First-principles data

formula	symmetry	functional	Ge 4s PDOS per atom integrated over occupied states	occupied Ge 4s band centre relative to the VBM [eV]	Ge 4p PDOS per atom integrated over occupied states	S 3p PDOS per atom integrated over occupied states	occupied S 3p band centre relative to the VBM [eV]
CaGeS2	Pmn21	r2SCAN	1.9	-6.67	1.8	4.9	-2.92